1. Hf₂Al₂Ba₄O₁₁ (No. 194), compare: mixture: LDA computed E_g (LDA) 1.84 eV
2. Cu3Te2 (P4/nmm), compare: elements: LDA computed E_g (LDA) 0.00 eV
3. Sr₃PO₄N (No. 42), compare: mixture: LDA computed E_g (LDA) 3.73 eV